Computed values

CH2OH(ads) → HCHO(ads) + H(ads) on the Mo(110) surface / rev-vdW-DF2 / oxygen-hydrogen distance in the activated complex (bond being broken) 1.30 Å / imaginary frequency of the transition state (magnitude, rigid slab) 1376 cm⁻¹ / net Bader charge of the adsorbate at the transition state -0.76 e / ZPVE correction to the forward barrier height -0.18 eV